Simulation summary

| Formula | Method | Remark | Log10 of the rate constant in cm³ molecule⁻¹ s⁻¹ (100 °C, high-pressure limit) | Log10 of the rate constant in cm³ molecule⁻¹ s⁻¹ (200 °C, high-pressure limit) | Log10 of the rate constant in cm³ molecule⁻¹ s⁻¹ (300 °C, high-pressure limit) | Log10 of the rate constant in cm³ molecule⁻¹ s⁻¹ (400 °C, high-pressure limit) |
|---|---|---|---|---|---|---|
| SiH2(CH3)2 + BH3 → SiH3CH3 + BH2CH3 (gas-phase ligand exchange) | transition-state theory with Eckart tunneling on PW6B95-D3(BJ)//ωB97X-D3(BJ) | not checked against measurements | -19.6 | -18.3 | -17.4 | -16.8 |